Computed values

Crystal, Space group, Functional, μ_0M_s [T], Spin polarization at EF [%]
Y3Sc, Pmmn, DFT-r2SCAN, 0.25, -5